DFT results

Formula, Symmetry, Functional, Second-order elastic constant C44 [GPa], Polycrystalline Poisson's ratio ν (Hill average), Longitudinal wave velocity of the polycrystalline aggregate [km s⁻¹], Transverse acoustic velocity vT in polycrystalline form [km s⁻¹], Debye temperature (elastic) [K]
Ti2HfN3, I4/mmm, PET-OMAD-S (machine-learned potential), 113.4, 0.244, 7.242, 4.216, 643.9